crystal & symmetry & system & method & result \\
\hline
W$_2$VSnS$_8$ & #44 & biaxially strained by -2.25% in the (010) plane & rVV10 & density of states within about 0.4 eV of the Fermi level 0.267 states/eV per atom; spin polarisation near the Fermi level 26.48 %; largest spin moment on one atom 1.067 μB; energy relative to the unstrained cell 13.28 meV/atom; mean in-plane stress, positive in tension -4.890 GPa \\
NbCo$_6$Ag$_5$ & #65 & - & DFT (r2SCAN) & density of states within about 0.4 eV of the Fermi level 0.670 states/eV per atom; spin polarisation near the Fermi level -35.20 %; largest spin moment on one atom 1.901 μB \\
Ca$_2$LaIn$_9$ & #123 & - & DFT (r2SCAN) & density of states within about 0.4 eV of the Fermi level 0.471 states/eV per atom \\
MnAuSe$_4$ & #10 & parallel spins & TM & density of states within about 0.4 eV of the Fermi level 0.359 states/eV per atom; spin polarisation near the Fermi level -52.01 %; largest spin moment on one atom 2.283 μB \\
La$_4$CuO$_7$ & #12 & pressure: 5 GPa & vdW-DF3-opt2 & density of states within about 0.4 eV of the Fermi level 0.061 states/eV per atom \\
titanium(III) oxide (Ti$_2$O$_3$) & #206 & lattice parameters set to Mn$_2$O$_3$ values & vdW-DF-C09 & density of states within about 0.4 eV of the Fermi level 0.710 states/eV per atom; spin polarisation near the Fermi level 43.18 %; largest spin moment on one atom 0.946 μB \\
Ca3RuS6 & R-3c & - & r2SCAN-L & density of states within about 0.4 eV of the Fermi level 0.674 states/eV per atom \\
AgAuCu$_3$In & #156 & - & AM05 & density of states within about 0.4 eV of the Fermi level 0.292 states/eV per atom \\